{"formula": "ferroelectric orthorhombic HfO2", "case": "P-for-O substitution, 4a site, nearest neighbours 3 Hf + 1 O, d_avg = 2.21 Å", "xc": "r2SCAN meta-GGA", "distance between P and its nearest neighbor Hf in the 0 charge state [angstrom]": 2.37, "off-center distance of the P dopant, charge state 0 [angstrom]": 0.44, "distance between P and its nearest neighbor Hf in the -1 charge state [angstrom]": 2.36, "off-center distance of the P dopant, charge state -1 [angstrom]": 0.55}